| formula | case | functional | remark | result |
|---|---|---|---|---|
| isolated Cr adatom on Cl-terminated Si(100)-(2×1) (one Cl per dimer atom) | - | PBEsol | the same calculation in r2SCAN+rVV10 missed its lab check on barriers; the adatom is metastable, as it's lower once it enters or rearranges the surface; the saddle lies beneath the surface | hopping diffusion barrier in the second easiest direction 0.293 eV |
| Ir(111), with a quarter layer of O in fcc hollows (2×2) | band of the wag of CH2 bonded to C and Ir (one mode per cell) at the reacting site after the step Ru(EtCp)2 → C14H17Ru* + H* (Ru(EtCp)2 dissociates at a C-H bond of an ethyl's CH3), cell covering 1.0 square nanometres | rev-vdW-DF2 | not checked against measurements; the product may have lower forms | infrared intensity (per cell, field normal to the surface) 0.0 km/mol |
| clean AlSb(110) surface | neutral Bi atom on Sb's site, cell cross-section 1.61 nm² parallel to the surface | r2SCAN+rVV10 | this method missed its lab check | segregation energy from the sixth atomic layer to the top atomic layer (negative if favourable) -0.30 eV; segregation energy from the sixth atomic layer to the second atomic layer (negative if favourable) -0.03 eV; segregation energy from the sixth atomic layer to the third atomic layer (negative if favourable) -0.03 eV; segregation energy from the sixth atomic layer to the fourth atomic layer (negative if favourable) 0.00 eV |
| bare Mo(110) surface | band of the symmetric Mo-C stretch of CH bonded to two C and Mo (one mode per cell) at the reacting site after the step aniline → NHPh* + H* (aniline dissociates at a bond to H), cell covering 1.1 square nanometres | rev-vdW-DF2 | not checked against measurements; the product may have lower forms | infrared intensity (per cell, field normal to the surface) 0.5 km/mol |
| La2O3(0001) (hexagonal, hydroxylated, 10.0 OH/nm²) | surface O atom (bonded to 2 La, and to Hf of the adsorbate; 0.2 Å below the adsorbate-free surface's top heavy atom) beside the adsorbed product of the step O-Hf(NMe2)3* + H2O → O-Hf(NMe2)2(OH)* + HNMe2 (earlier: Hf(NMe2)4 binds at O-H and loses NMe2 as HNMe2), θ = 0.83 nm⁻² | HSE06 ΔSCF on r2SCAN+rVV10 geometries | its lab check passed, but had no case like this; one of several forms of this termination; the surface is metastable, as it has a lower form; the substrate's O line converged slowly; the product may have lower forms; a little less sure, as it converged slowly | core-level O 1s binding-energy shift (relative to the substrate's own line) 0.34 eV |
| the gas-phase addition RuO4 + H2S → RuO3(OH)(SH) | - | ωB97M-V//ωB97X-D3(BJ) | not checked against measurements; a species has a lower, rearranged form; a ground state's spin is unsure | reaction enthalpy at 298 K 56.7 kJ/mol; Gibbs energy of reaction at 100 °C and 1 bar 105.6 kJ/mol; Gibbs energy of reaction at 200 °C and 1 bar 118.5 kJ/mol; Gibbs energy of reaction at 300 °C and 1 bar 131.1 kJ/mol; Gibbs energy of reaction at 400 °C and 1 bar 143.5 kJ/mol |
| H2/WSi2(112) adsorption system (tetragonal phase, Si-terminated, 12.1 Si/nm² preadsorbed) | 1.24 nm² of surface per periodic cell | optB88-vdW//rev-vdW-DF2 | the same calculation in rev-vdW-DF2 missed its lab check on clean surfaces | adsorption energy (negative if bound) -0.08 eV; change in adsorption energy from the clean surface (positive if weaker) -0.01 eV |
| bare wurtzite ZnO(10-10) after O → 2 F substitution at 0.7 nm⁻² | recoil ejection of ZnF from the surface, ZnF (bridging ligands included) kicked normal to and out of the surface, 2 Zn-O, 1 Zn-F and 1 F-Zn bonds to the surface, Zn lying 1.36 Å below the top atom, 1.34 nm² lateral cell, 0 K | r2SCAN | not checked against measurements | frozen-atom removal energy (to take neutral ZnF far away with every atom frozen) 6.26 eV |